DFT results

| formula | symmetry | functional | formation energy from the elements [eV atom⁻¹] | measured |
|---|---|---|---|---|
| BaSr₅As₄ | C2/m | r2SCAN+rVV10 | -1.3 | - |
| RbTlWBr₆ | P3̄1c | r2SCAN+U+rVV10 | -0.9 | - |
| SrCaSi3 | Cmcm | r2SCAN | -0.5 | - |
| La2AgAu3Sn4 | P-4m2 | r2SCAN | -0.6 | - |
| NaLiIrF₆ | P3̄1c | r2SCAN | -2.4 | - |
| K2MgSiTe4 | I-42m | r2SCAN+rVV10 | -0.9 | - |
| BaCu₂Ga₂ | C2/c | r2SCAN | -0.3 | - |
| Pt₃Sn₂Ge₂ | C2/m | r2SCAN | -0.4 | - |
| Cu₉In₁₁Se₂₀ | I4̄ | r2SCAN+rVV10 | -0.5 | - |
| Tl₂AsOF₅ | I4mm | r2SCAN+rVV10 | -2.0 | - |
| Pd₂Au₃In | Fddd | r2SCAN | -0.3 | - |
| Na₃I₂Cl | Immm | r2SCAN+rVV10 | -1.7 | - |
| Mg₂AgAu₃ | C2/m | r2SCAN | -0.4 | - |
| La₂Ir₄Ga₃Sb | P4̄m2 | r2SCAN | -0.8 | - |
| Li₂BaCu₂P₂ | R3̄m | r2SCAN | -0.8 | - |
| La₆Bi₂As₃Te | C2/m | r2SCAN+rVV10 | -1.7 | - |
| ZrTiNb14 | Cmmm | r2SCAN | 0.0 | - |
| LaOs₂Al₂B | P4/mmm | r2SCAN | -0.6 | - |
| Nb₂CrMn₃ | R3̄m | r2SCAN | 0.0 | - |
| KNiRhF5 | Imma | r2SCAN+U | -2.2 | - |
| Sr₂Pt₃O₉ | I23 | r2SCAN | -1.4 | - |
| Rb₃Ag₃P₂ | R3̄m | r2SCAN+rVV10 | -0.4 | - |
| K₂AgCoF₆ | P1̄ | r2SCAN+U | -2.4 | - |
| Co₂HfGe | Cmcm | r2SCAN | -0.4 | - |
| PbCoPuO6 | P-31c | r2SCAN+U | -1.7 | - |
| SiO₂ | Pna2₁ | r2SCAN | -3.0 | SiO2 (cristobalite): formation enthalpy = -909.5 kJ/mol (298 K) |
| Zr₂BiAs | R3̄m | r2SCAN | -0.9 | - |
| Yb3B5O12 | Pmna | r2SCAN | -3.0 | - |
| La₅Ru₂Sb | I4/mcm | r2SCAN | -0.6 | - |
| MnRuIr₄ | Pmmm | r2SCAN | -0.1 | - |
| AcPa2NpO8 | I-4m2 | r2SCAN | -3.9 | - |
| SrLa₂Pd | Cmcm | r2SCAN | -0.3 | - |